DFT results

Compound; Symmetry; System; Theory; Theoretical E_gap [eV]; experiment
PtSe2; -; 2D sheet, bilayer, parallel stacking, Se over Se; r²SCAN+rVV10; 0.99; -
Bi2SSe2; -; 2D sheet; LDA (VWN); 0.87; -
GeLiMgNaO4; No. 8; 1:1 superlattice; HSE06@PBE; 4.81; -
KLaTi2O6; P4/mmm; -; HSE; 3.33; -
AlGaIn2N4; No. 8; 1:1 superlattice; r²SCAN; 1.10; -
ordered AlSb0.5As0.5; No. 115; 1:1 superlattice; GW (G0W0@PBEsol); 1.25; -
HfPdSi4TiZr; No. 6; 1:1 superlattice; DFT-LDA; 0.00; -
PbSe; -; 2D sheet; HSE06@PBE; 2.73; -
ZrSeTe; -; sheet, two layers, parallel, Se over Se; DFT-LDA; 0.00; -
GaN; -; -; DFT-LDA; 1.95; band gap = 3.4 eV (bulk)
NbO8Sc2Ta; No. 47; 1:1 superlattice; HSE; 3.56; -
NbS2; -; sheet, two layers, parallel, S over S; GGA-PBE; 0.00; -
cubic O3SrTi; No. 221; -; GW (G0W0@PBE); 3.27; band gap = 3.2 eV (bulk)
ZrSSe; -; sheet, two layers, turned 180°, S over S; optB88-vdW; 0.51; -
ReS2SeTeTi; No. 156; 2:2 superlattice; rev-vdW-DF2; 0.00; -
AsMg2Na2Sb; No. 51; 1:1 superlattice; PBEsol0; 2.31; -